{"compound": "monoclinic ZrO2", "space_group": "P21/c", "system": "La-for-Zr substitution (La_Zr), charge +2, spin 3/2, about C1 symmetry, nucleus: Zr with 7 O at 2.01 to 2.35 Å, 6.66 Å from the atom with the most spin", "method": "PBEsol on HSE06 geometries", "remark": "a lower, rearranged state exists; the isotropic part is numerically unsure by about 3 MHz; the isotropic part lacks core polarization", "a_iso(⁹¹Zr) [MHz]": 3.16}